Simulation summary

* wurtzite AlN co-doped with Zn (8.33% of cation sites) and Si (8.33% of cation sites), zero stress, one Al40Zn4Si4N48 special quasirandom structure (SQS): r2SCAN (remark: the same calculation in HSE06 missed its lab check) calculated electronic band gap (counting any defect levels) 3.86 eV
* polar orthorhombic (Pca21) ZrO2 with La on 6.25% of the cation sites, compensating vacancies on 1.56% of the O sites and uncompensated vacancies on 1.56% of the O sites, stress-free, one quasi-random Zr30La2O62 cell, uniform polarization reversal with the polar and spacer layers swapping roles: HSE06 on r2SCAN+rVV10 geometries calculated electronic band gap (at the transition state) 1.50 eV
* (Zn, Zr)-codoped GaN in the rocksalt structure (25% and 25% of cation sites, respectively), zero stress, one Ga24Zn12Zr12N48 special quasirandom structure (SQS): HSE06 on r2SCAN+rVV10 geometries (remark: this method missed its lab check) calculated electronic band gap (counting any defect levels) 2.58 eV
* Ruddlesden-Popper form of Sr5Ti4O13, (001) film at -3% biaxial strain, space group Ccce: DD-PBE0 on r2SCAN+rVV10 geometries (remark: not checked against measurements) calculated electronic band gap 3.73 eV
* polar orthorhombic (Pca21) Hf0.5Zr0.5O2 with Ta on 3.12% of the cation sites and N on 1.56% of the anion sites, stress-free, one quasi-random Zr16Hf15TaO63N cell, uniform polarization reversal through the tetragonal structure: HSE06 on r2SCAN+rVV10 geometries calculated electronic band gap (at the transition state) 5.30 eV
* h-BN-like AlN with 27.1% Sc substitution on the cation sublattice, layers constrained to be planar, in-plane lattice fixed to that of wurtzite (0001) at +1% biaxial strain, one Al35Sc13N48 special quasirandom structure: PBEsol (remark: the same calculation in HSE06 missed its lab check) calculated electronic band gap (counting any defect levels) 1.57 eV
* bilayer of α-In2Se3-type Ga2Se3 (fourfold side down) in AbBcA CbBaC stacking, stacking notation starts at the bottom, capitals mark anions: r2SCAN+rVV10 (remark: not checked against measurements) calculated electronic band gap 0.22 eV
* monoclinic (P21/c) ZrO2 with Yb on 6.25% of the cation sites and compensating vacancies on 1.56% of the O sites, stress-free, one quasi-random Zr30Yb2O63 cell: LDA (remark: not checked against measurements; 4f levels left out) calculated electronic band gap (counting any defect levels) 3.45 eV
* Si-doped polar orthorhombic Hf0.5Zr0.5O2 (Pca2₁) with Si on 6.25% of cation sites, epitaxial constraint: polar phase (001), biaxial strain -1%, orientation of lowest energy for this phase, 1 SQS, Hf15Zr15Si2O64: HSE06 on r2SCAN+rVV10 geometries (remark: not checked against measurements) calculated electronic band gap (counting any defect levels) 5.73 eV
* antipolar orthorhombic (Pbca) ZrO2 with Sc on 18.8% of the cation sites and compensating vacancies on 4.69% of the O sites, stress-free, one quasi-random Zr26Sc6O61 cell: LDA (remark: not checked against measurements) calculated electronic band gap (counting any defect levels) 3.67 eV
* rutile TiO2 with 2 Sc for Ti and 2 interstitial H in 8 formula units, lowest arrangement found, stress-free, space group P1: PBEsol (remark: not checked against measurements) calculated electronic band gap 2.59 eV
* perovskite-phase BaZrO3, R-3c phase, (111) film, biaxial strain of +2%: DD-PBE0 on r2SCAN+rVV10 geometries (remark: not checked against measurements) calculated electronic band gap 4.78 eV
* cubic zinc-blende AlN with 4.17% of the cations substituted by Ca and 4.17% by Si, zero stress, one Al44Ca2Si2N48 special quasirandom structure (SQS): HSE06 on r2SCAN+rVV10 geometries (remark: this method missed its lab check) calculated electronic band gap (counting any defect levels) 3.28 eV
* wz-ZnO with 6.25% of the O sites vacant and no compensating defects, relaxed lattice, Zn48O45 simulation cell: HSE06 on r2SCAN+rVV10 geometries (remark: this method missed its lab check) calculated electronic band gap (counting any defect levels) 3.08 eV
* monolayer MoS2 on a polar monolayer of α-In2Se3-type Al2Se3, 2×2 on √3×√3 cells, rotated by 30°, the polar layer strained to fit, the polar layer's dipole away from MoS2, which lies on its sixfold side: HSE06 on r2SCAN+rVV10 geometries (remark: not checked against measurements) calculated electronic band gap 1.63 eV
* anatase TiO2 co-doped with 1 In and 1 Sb on Ti sites per 8 formula units, lowest-energy config. found, stress σ = 0, s.g. P1: DD-PBE0 on r2SCAN+rVV10 geometries (remark: not checked against measurements) calculated electronic band gap 3.82 eV